{"formula": "cubic NaCl(100)/perovskite YScO3(001) heterojunction, fit 2", "xc": "r2SCAN+rVV10 with HSE06 band edges", "VBO (film relative to the substrate) [eV]": -2.07, "CBO (film relative to the substrate) [eV]": -1.69}
{"formula": "film of cubic ZnS(110) on c-BN(110)", "xc": "r2SCAN+rVV10", "ideal work of separation [J m⁻²]": 0.210, "closest atomic contact across the interface [Å]": 2.05, "interface dipole (ID) [eV]": -0.304}